DFT results

At the LDA level, CoNi2Si6 (space group No. 71) ((001) plane strained biaxially by -2.4%, remaining dimensions unchanged) shows a DOS within ~0.2 eV of EF of 0.126 states/eV per atom, an energy relative to the unstrained structure of 21.33 meV atom⁻¹ and an average in-plane stress (tensile positive) of -11.92 GPa.
According to PBEsol, ordered Ge0.5Si0.5O2 (space group No. 65) ([100] axis strained uniaxially by -1.6%) has a softest optical mode frequency at q = 0 (negative if unstable) of 176.2 1/cm and an average high-frequency dielectric constant of 3.873.
At the GFN1-xTB (tight binding) level, AgCuBr2 (space group R-3m) shows a cell volume per atom of 22.4 A^3/atom.
According to PBE, CdHgSe2 (space group P-4m2) (+0.5% biaxial strain in the (001) plane) has a length of lattice vector a of 4.435 Å, a unit-cell edge length c of 6.169 Å, a calculated density of 6.444 g/cm3, a mean NN distance of 2.695 Å, a minimum first-shell distance around Se of 2.689 Å and a maximum first-shell bond length around selenium of 2.714 Å.